Crystal	Functional	Remark	Log10 of the forward rate constant in s⁻¹ (200 °C)	Log10 of the forward rate constant in s⁻¹ (300 °C)	Log10 of the forward rate constant in s⁻¹ (400 °C)	Log10 of the backward rate constant in s⁻¹ (300 °C, per site at unit coverages)
reaction Ir(cyclo[CCH2CH2CHCHCH2CH2CH])(Cp)* → Ir(Cp)* + cyclo[CCH2CH2CHCHCH2CH2CH]* on Ir(211)	harmonic transition-state theory on RPBE//rev-vdW-DF2	the barrier may be far too high, as the path may not begin at the reactant's lowest pose	3.8	5.5	6.7	-4.6